Calculated properties

reaction 1/2 [CoCl2]2(g) + SiCl4(g) + 3 H2(g) → CoSi(s) + 6 HCl(g) | optB88-vdW//rev-vdW-DF2 (remark: this method missed its lab check, putting depositions too far uphill) | reaction energy without zero-point or thermal corrections: 1.57 eV | reaction free energy ΔG(T = 200 °C, pi = 1 bar for each gas): 0.62 eV | reaction free energy ΔG(T = 300 °C, pi = 1 bar for each gas): 0.42 eV | reaction free energy ΔG(T = 400 °C, pi = 1 bar for each gas): 0.22 eV
vanadium aluminum carbide (P63/mmc), Si diffusion via vacancies, on Al's site, paired with a vacancy of Al | optB86b-vdW on r2SCAN geometries (remark: not checked against measurements; activation energies built on it missed their lab check) | in-plane migration barrier, (001) plane: 0.80 eV | energy of the highest solute–vacancy exchange transition state above the lowest-energy solute–vacancy pair: 0.64 eV
bis(N,N'-diisopropylacetamidinato)cobalt adsorbed on hydroxylated α-Al2O3(0001), with 15.3 bridging OH per nm², coverage 0.73 per nm², intact | r2SCAN+rVV10 | substrate deformation energy E_def,sub: 0.04 eV | deformation energy of the adsorbate: 0.11 eV | ΔE_int of the deformed adsorbate and slab: -1.39 eV | nonlocal correlation contribution to the adsorption energy (dispersion): -0.90 eV
cubic diamond (carbon), substitutional O impurity (O_C) | r2SCAN with HSE06 band edges (remark: the host's gap may be too narrow) | trap level Et − Ev (+2/+1): 0.46 eV | trap depth Ec − Et (+2/+1): 4.84 eV
a single Ag adatom on Si(111), with one H on each top Si atom | transition-state theory on rev-vdW-DF2 with r2SCAN+rVV10's prefactor (remark: the same calculation in r2SCAN+rVV10 missed its lab check on barriers; only a scale, as the barrier is under 3 kT) | Γ_hop per path in the easiest direction at 100 °C: 1.9e+11 s⁻¹ | Γ_hop per path in the easiest direction at 250 °C: 3.7e+11 s⁻¹ | Γ_hop per path in the easiest direction at 400 °C: 5.4e+11 s⁻¹
the Σ9 (221)[1-10] symmetric tilt grain boundary in bcc Ta | PBEsol (remark: the same calculation in r2SCAN missed its lab check; may depend on the cell's size) | grain boundary energy: 1.382 J m⁻²
GaAl7N8 (Cm), La on Ga's site, an ordered alloy, with the pure elements as reservoirs | rev-vdW-DF2 with HSE06 band edges (remark: not converged with the cell's size; not checked against measurements) | formation energy with the Fermi level at midgap: 1.62 eV | ground-state defect charge for EF − EV = Eg/2: 0.00 e
isolated neutral Co–Hg atom pair, lowest electronic state found, relative to the separate atoms | scalar-relativistic PBE0 (remark: not checked against measurements) | E_int at R = 0.8 Å: 453.2 eV | E_int at R = 0.9 Å: 276.5 eV | E_int at R = 1 Å: 175.0 eV | E_int at R = 1.1 Å: 113.1 eV | E_int at R = 1.2 Å: 74.19 eV | E_int at R = 1.3 Å: 49.06 eV
bare (100) face of TiN, reaction MoCp2H2 → MoH2(C5H5)* + C5H5* (MoCp2H2 = bis(cyclopentadienyl)dihydridomolybdenum) at a full inhibitor layer of acetylacetone (enol) (bound by Hacac → C5H7O2* + ½ H2; 3.4 per nm²), less one molecule per cell,, 1.78 nm² cell, gas at 10 Pa | transition-state theory on optB88-vdW//r2SCAN+rVV10 (remark: not checked against measurements; a structure isn't fully relaxed; from a constrained structure, not a true saddle; its electronic state is in doubt; the final products' energy is unknown; with estimated vibrations) | log10 of the net rate per site in s⁻¹ at 150 °C, ignoring competing reactions: -38.1 | log10 of the net rate per site in s⁻¹ at 250 °C, ignoring competing reactions: -31.0 | log10 of the net rate per site in s⁻¹ at 350 °C, ignoring competing reactions: -26.1
wurtzite GaN with Mg on 4.17% of the cation sites and O on 4.17% of the anion sites, stress-free, one quasi-random Ga46Mg2N46O2 cell | r2SCAN+rVV10 | Ga effective coordination number: 4.0 | average length of bonds to Ga: 1.943 Å | Mg effective coordination number: 4.0 | average length of bonds to Mg: 2.025 Å | N effective coordination number: 4.0 | average length of bonds to N: 1.943 Å
In-Zn-O in the amorphous phase (In:Zn at. ratio 1:1), In atom (bonded to 5 O at 2.06 to 2.31 Å), defect-free, quenched sample 4 | r2SCAN (remark: such values missed their lab check, which had only other elements; a learned potential made the glass) | ¹¹⁵In quadrupolar coupling constant C_Q: 201 MHz | quadrupolar asymmetry parameter ηQ: 0.79
gas-phase GeF2 fragmenting into GeF and atomic fluorine | r2SCAN-D4//ωB97X-D3(BJ) (remark: not checked against measurements) | dissociation energy at 0 K: 5.65 eV